Computed values

Q: What does PBEsol+D3(BJ) give for F6 I1 Rb1 (R-3) (remark: doubtful)?
A: The directionally averaged hole effective mass (harmonic mean) is 6.268 m₀.

Q: What does rVV10 give for Al1 Br1 Cl1 I1 (P1) (remark: doubtful)?
A: The directionally averaged hole effective mass (harmonic mean) is 1.911 m₀.

Q: What does AM05 give for Ba2 Ca1 Sn1 Te4 (P2/m) (remark: doubtful)?
A: The directionally averaged hole effective mass (harmonic mean) is 0.635 m₀.

Q: What does LDA give for Al4 As4 Cd1 Se1 (R3m)?
A: The directionally averaged hole effective mass (harmonic mean) is 0.255 m₀.